Calculated properties

Crystal; Symmetry; System; Functional; Result
RhZrTe₄; Pmn2₁; -; r2SCAN+rVV10; atomic volume 27.7 Å^3/atom
MnAuNbS₄; Cm; -; r2SCAN+rVV10; enthalpy of formation -0.64 eV atom⁻¹
BaIn₂Ge₆As₂; P6₃/mmc; (0001) facet; r2SCAN meta-GGA; workfunction 1.54 eV
calcium monoselenide (CaSe); P6₃/mmc; -; diffusion Monte Carlo on cohesion (with LDA's fixed nodes, against r2SCAN); cohesive energy correction ΔE_coh from diffusion quantum Monte Carlo -0.04 eV atom⁻¹